{"compound": "clean (100)-oriented TiN surface", "system": "reaction RuO4 → RuO3* + O* at a full inhibitor layer of methanethiol (bound by MeSH → CH3S* + ½ H2; 6.2 per nm²), 1.78 nm² supercell, gas pressure 10 Pa", "method": "transition-state theory on rev-vdW-DF2//r2SCAN+rVV10", "remark": "not checked against measurements; from a constrained structure, not a true saddle; includes a rearrangement of the surface; with estimated vibrations", "log10 of the reverse rate constant in s⁻¹ (250 °C)": 12.4}
{"compound": "W (110), bare", "system": "reaction C8H17S* + H2O → OctSH + OH* at a full inhibitor layer of 1-octanethiol (bound by OctSH → C8H17S* + ½ H2; 6.1 per nm²), 1.48 nm² supercell, gas pressure 10 Pa", "method": "transition-state theory on r2SCAN+rVV10", "remark": "this method missed its lab check on layers' densities and losses; a higher saddle may lie on the way", "log10 of the reverse rate constant in s⁻¹ (250 °C)": 11.4, "log10 of the reaction probability per collision (250 °C)": -16.9}
{"compound": "Mo (110), bare", "system": "reaction C5H15N2Si* → CH3* + C4H12N2Si* at a full inhibitor layer of tris(dimethylamino)(methyl)silane (bound by SiMe(NMe2)3 → SiC5H15N2* + C2H6N*; 1.3 per nm²), supercell area of 1.54 nm²", "method": "transition-state theory on r2SCAN+rVV10", "remark": "this method missed its lab check on layers' densities and losses; a higher saddle may lie on the way; the products may lie far above their lowest places; with estimated vibrations", "log10 of the reverse rate constant in s⁻¹ (250 °C)": 7.7}
{"compound": "Ru (10-10), bare", "system": "reaction MoOCl4 → MoOCl3* + Cl*, 0.92 nm² supercell, gas pressure 10 Pa", "method": "transition-state theory on r2SCAN+rVV10", "remark": "this method missed its lab check on sticking probabilities; other bonds change too; r2SCAN+rVV10's magnetism here may be an artefact", "log10 of the reverse rate constant in s⁻¹ (250 °C)": 2.1, "log10 of the reaction probability per collision (250 °C)": 0.0}